formula, system, functional, remark, projectile–Si distance of closest approach [Å], energy of the most energetic Si recoil in the target [eV]
pristine Si(100) in the p(2×2) asymmetric-dimer structure, "one impact of a neutral 25 eV F atom, normal impact on a slab at 0 K, aimed 0.1 Å away from the topmost Si, with a top Si atom 0.10 Å off the incident axis and another Si, 1.4 Å deep, 1.82 Å off it", r2SCAN molecular dynamics, "the pseudopotentials make the closest collision's repulsion too low; one trajectory, not a mean", 1.03, 27.45